DFT results

Q: What does HSE06+D3 give for AgCdRbTe2 (Cccm)?
A: The calculated least direct gap is 1.96 eV, the calculated band gap with spin-orbit coupling is 1.73 eV, the density is 6.18 g/cm³ and the energy above competing phases is 6 meV/atom.